MnPd4 [I4/mmm]; PET-OMat-S (machine-learned potential); G_VRH: 47.73 GPa; E_Hill: 121.0 GPa; elastic stiffness coefficient c11: 149.5 GPa; elastic stiffness coefficient c12: 18.41 GPa; elastic stiffness coefficient c13: 83.32 GPa; elastic stiffness coefficient c33: 138.1 GPa
YAl2 (yttrium dialuminide) [Fd-3m, No. 227], under biaxial strain of -0.5% in the (001) plane; PET-MAD-S 1.6 (machine-learned potential); strain-induced change in total energy: 0.592 meV/atom; average in-plane stress (σxx + σyy)/2 (tensile > 0): -0.922 GPa